- Cs₂KYH₆ [Fm3̄m]: PBE0 volume 22 Å³ per atom